Computed values

When the H-decorated V_O near the interface between the (001) face of monoclinic HfO2 and amorphous SiO2 (0.8 Å into the monoclinic HfO2 from interface 2) is calculated with HISS (remark: one site in one model; includes a wider rearrangement of the stack; the same calculation in HSE06 missed its lab check), the ε(0/-1) − E_VBM (monoclinic HfO2) is 5.72 eV.